According to r2SCAN, a Ti3Zr(11-21) slab in No. 194 has a work function of 3.63 eV.
At the r2SCAN level, the (211) surface of Ru4Ir5 in I4/mmm shows a work function of 4.76 eV.
At the r2SCAN level, the (114) surface of MnCuAl2 in I4/mmm shows a work function of 4.14 eV.
At the r2SCAN level, a FeGaGe(011) slab in No. 70 shows a work function of 4.51 eV.
At the r2SCAN+rVV10 level, the (0001) surface of AlB2-type BaGa2 in P6/mmm shows a work function of 1.64 eV.
At the r2SCAN level, the (103) surface of FeCo2 in P4/mmm shows a work function of 4.84 eV.
According to r2SCAN, a CaGe2Ir2(105) slab in No. 139 has a work function of 3.68 eV.
According to r2SCAN, a half-Heusler InLiSn(110) slab has a work function of 4.29 eV.
According to r2SCAN, an AlBMn(10-1) slab in No. 12 has a work function of 4.82 eV.
At the r2SCAN level, a RuY2(110) slab in No. 140 shows a work function of 2.80 eV.
According to r2SCAN+rVV10, a Te3Ti(100) slab in No. 11 has a work function of 4.62 eV.
According to r2SCAN, a C4OsSc3(101) slab in No. 71 has a work function of 2.75 eV.
At the r2SCAN level, a NbPdTi2(001) slab in No. 123 shows a work function of 4.04 eV.
At the r2SCAN level, a GeTi(210) slab in No. 62 shows a work function of 4.35 eV.
At the r2SCAN level, the (130) surface of BiSc6Te4 in Cmcm shows a work function of 3.41 eV.
According to r2SCAN, the (111) surface of MnFe2Co3 in P4/mmm has a work function of 4.37 eV.
At the r2SCAN+rVV10 level, an IrZr4(210) slab in No. 87 shows a work function of 4.06 eV.
At the r2SCAN level, a Ga6Mn(001) slab in No. 11 shows a work function of 4.17 eV.
At the r2SCAN level, an AlCo6Mn5(100) slab in No. 65 shows a work function of 4.45 eV.
At the PBEsol level, a Cu6P5Sr2(116) slab in No. 139 shows a work function of 3.86 eV.
At the r2SCAN level, an Au2CuLa2(11-3) slab in No. 12 shows a work function of 3.08 eV.
At the r2SCAN level, a CrRhTi2(221) slab in No. 225 shows a work function of 3.80 eV.
According to r2SCAN, the (10-10) surface of MnFeAl in P63/mmc has a work function of 3.63 eV.
According to r2SCAN, an omega-Zr(11-22) slab in No. 191 has a work function of 3.66 eV. In experiments on Zr (P63/mmc), the work function is 4.09 eV.
According to r2SCAN, a NiRh4Si2(01-12) slab in No. 166 has a work function of 4.49 eV.
At the r2SCAN level, a BCoFe(103) slab in No. 69 shows a work function of 4.73 eV.
At the r2SCAN level, a SbSnTi(011) slab in No. 70 shows a work function of 4.29 eV.
At the r2SCAN level, a Sb2Ti(312) slab in No. 140 shows a work function of 4.54 eV.
At the r2SCAN level, the (10-14) surface of Ti6GeN in R-3m shows a work function of 3.92 eV.
According to r2SCAN, the (121) surface of SrAu2Cd5 in Immm has a work function of 3.68 eV.
According to r2SCAN, a MoScSi(210) slab in No. 62 has a work function of 4.29 eV.
According to r2SCAN, a C5Ca4Ni2Rh(100) slab in No. 12 (ISPIN = 1) has a work function of 2.01 eV.